Calculated properties

Ca8AgGa2 (No. 12) | r²SCAN | nearest neighbours (Ca–Ga) 3.05 Å | nearest neighbours (Ca–Ag) 3.18 Å
Li4Au2PbSn (P-4m2) | r²SCAN | nearest neighbours (Au–Sn) 2.78 Å | nearest neighbours (Li–Au) 2.78 Å | nearest neighbours (Li–Li) 2.81 Å | nearest neighbours (Li–Pb) 2.87 Å
Rb5ClF4 (C2/m) | r²SCAN+rVV10 | nearest neighbours (Rb–F) 2.75 Å | nearest neighbours (Rb–Cl) 3.09 Å
Pb2MnAlS5 (No. 36) | r²SCAN | nearest neighbours (Al–S) 2.22 Å | nearest neighbours (Mn–S) 2.41 Å | nearest neighbours (Pb–S) 2.75 Å